Calculated properties

Q: What does DD-PBE0 on HSE06 geometries give for a pair made of N replacing O and W replacing In in InGaZnO4 (space group #10) (Ga and Zn ordered in rows, charge +1, spin 1/2, on the In site with 6 O at a mean 2.19 Å and the O site with 1 Ga and 3 In at a mean 2.15 Å, about Cs symmetry, nucleus: In with 6 O at 2.15 to 2.23 Å, 3.32 Å from the atom with the most spin, mean of 2 alike) (remark: sensitive to the k-mesh)?
A: The e²Qq/h of ¹¹⁵In is 180 MHz and the integrated spin magnetization in the atom's Voronoi volume is 0.020 electrons.

Task: estimate the r2SCAN on HSE06 geometries result for vanadium replacing In in bixbyite In2O3 (charge 0, spin 1, on the In site with 6 O at a mean 2.19 Å, about C2 symmetry, nucleus: In with 6 O at 2.13 to 2.24 Å, 3.82 Å from the atom with the most spin, mean of 2 alike).
Answer: e²Qq/h of ¹¹⁵In 136 MHz and integrated spin magnetization in the atom's Voronoi volume 0.002 electrons

Task: estimate the HSE result for F on O's site next to In on Hf's site in monoclinic HfO2 (space group P21/c) (charge -1, spin 1/2, on the O site with 3 Hf at a mean 2.08 Å, about C1 symmetry, nucleus: In with 6 O at 2.16 to 2.41 Å and 1 F at 2.28 Å, part of the defect and with the most spin) (remark: this charge is never the stable one; the sign means little, as η is near 1).
Answer: e²Qq/h of ¹¹⁵In -103 MHz and electric field gradient asymmetry parameter 1

Task: estimate the r2SCAN on HSE06 geometries result for a pair made of In replacing Ga and a Ga-site vacancy in monoclinic Ga2O3 (charge -2, spin 1/2, on the Ga site with 4 O at a mean 1.84 Å and the Ga site with 6 O at a mean 2.00 Å, about Cs symmetry, nucleus: In with 6 O at 2.08 to 2.23 Å, part of the defect, 6.8 Å from the atom with the most spin).
Answer: e²Qq/h of ¹¹⁵In 125 MHz and integrated spin magnetization in the atom's Voronoi volume 0.000 electrons

Q: What does HSE give for In on C's site in C (space group Fd-3m) (charge +1, spin 1, about C3v symmetry, nucleus: In with 12 C at 1.88 to 2.59 Å, part of the defect, 1.93 Å from the atom with the most spin)?
A: The e²Qq/h of ¹¹⁵In is -761 MHz, the electric field gradient asymmetry parameter is 0.00, the integrated spin magnetization in the atom's Voronoi volume is 0.148 electrons, the s-orbital spin population in the atom's PAW sphere is -0.017 electrons, the local p-channel spin population (PAW-sphere projection) is 0.262 electrons and the d-orbital spin population in the atom's PAW sphere is 0.077 electrons.